Calculated properties

Crystal & Case & Method & Remark & Result \\
\hline
SiO₂(101) (α-cristobalite, 4.9 single silanols/nm²) & band of the Mo-C stretch of C bonded to Mo and O (mixed with the skeletal bend at C bonded to Mo and O; the higher in wavenumber of 2 such; one mode per cell) at the reacting site after the step Mo(CO)6 → Mo(CO)5* + CO, 1.6 nm² cell & r2SCAN+rVV10 & not checked against measurements; the product may have lower forms & infrared intensity (per cell, field normal to the surface) 0.2 km/mol \\
clean β-Si₃N₄(0001) surface & band of the C-H stretch of CH2 bonded to C and N (the 2nd highest in wavenumber of 3 such; 3 modes per cell) at the reacting site after the step Hf(NEtMe)4 → Hf(NEtMe)3* + NEtMe*, 1.5 nm² cell & GGA-PBEsol & not checked against measurements; the product may have lower forms; rough, from few k-points & infrared intensity (per cell, summed over both in-plane directions) 29 km/mol \\
clean Si(001)-2×1 & band of the symmetric Si-H stretch of SiH2 bonded to C and Ge (one mode per cell) at the reacting site after the step SiH3CH3(g) → SiH2CH3* + H* (at neighbouring atoms of two dimers in one row (bare Si and bare Ge)), 2.4 nm² cell & rev-vdW-DF2 & not checked against measurements; the product may have lower forms & infrared intensity (per cell, field normal to the surface) 28 km/mol \\
otherwise hydrogen-terminated Ge(110) surface & band of the Si-C stretch of CH3 bonded to Si (mixed with the wag of SiH2 bonded to C and Ge; one mode per cell) at the reacting site after the step SiH3CH3(g) → SiH2CH3* + H* (at two bonded surface atoms (bare Ge and bare Ge)), 1.4 nm² cell & GGA-PBEsol & not checked against measurements; the product may have lower forms & infrared intensity (per cell, field normal to the surface) 17 km/mol \\
bare (0001) surface of α-Al₂O₃ & band of the symmetric C-H stretch of CH3 bonded to Si (3 modes per cell) at the reacting site after the step SiMe3(NMe2) → SiMe3* + NMe2*, 1.4 nm² cell & rev-vdW-DF2 & not checked against measurements; the product may have lower forms & infrared intensity (per cell, field normal to the surface) 14 km/mol \\
hydroxylated monoclinic HfO2(001), with 7.6 bridging OH per nm² & band of the antisymmetric Hf-O stretch of O bonded to three Hf (mixed with the bend of OH bonded to three Hf; skeletal bend at Hf bonded to three Cl and three O; the 2nd highest in wavenumber of 3 such; one mode per cell) at the reacting site after the step O-H* + HfCl4 → O-HfCl3* + HCl, 1.1 nm² cell & GGA-PBEsol & not checked against measurements; the product may have lower forms; less sure, as it couples to atoms that were held; rough, from few k-points & infrared intensity (per cell, summed over both in-plane directions) 140 km/mol \\